First-principles data

formula & space group & system & functional & result \\
\hline
CoNi$_4$Si$_{10}$ & C2/m, #12 & -2% uniaxial strain along [001] & r²SCAN & distance from nickel to the furthest atom in its first coordination sphere 2.339 Å; mean strain normal to the load axis 0.427 % \\
NiAgCu$_2$ & P2/m, #10 & +1% biaxial strain in the (100) plane & r²SCAN & distance from nickel to the furthest atom in its first coordination sphere 2.694 Å; perpendicular strain ε$_⊥$ along the (100) normal -0.787 % \\
CoNi$_5$ & C2/m, #12 & +2% biaxial strain in the (001) plane & GGA-PBEsol & distance from nickel to the furthest atom in its first coordination sphere 2.505 Å; perpendicular strain ε$_⊥$ along the (001) normal -1.147 % \\
FeCoPdNi & P2/m & +1% biaxial strain in the (001) plane & GGA-PBEsol & distance from nickel to the furthest atom in its first coordination sphere 2.637 Å; perpendicular strain ε$_⊥$ along the (001) normal -0.583 % \\